Computed values

crystal; system; method; remark; reaction energy (each species adsorbed separately) [eV]
the reaction CH3C(C)C(C)CHCHCC* + O* → CH2C(C)C(C)CHCHCC* + OH* on Ru(0001); -; optB88-vdW//rev-vdW-DF2; not checked against measurements; 0.70
dissociation of adsorbed HBr into adsorbed Br and H on W(110); -; RPBE//rev-vdW-DF2; not checked against measurements; -2.34
*CH3N → *CH2N + *H over Mo(321); -; rev-vdW-DF2; not checked against measurements; -0.59
the reaction N2* → 2 N* on Ir(211) precovered with 11.0 F per nm²; 1.09 nm² cell; r²SCAN+rVV10//rev-vdW-DF2; "not checked against measurements; the layer rearranges into a higher form than its reference, and a lower one may exist"; 1.81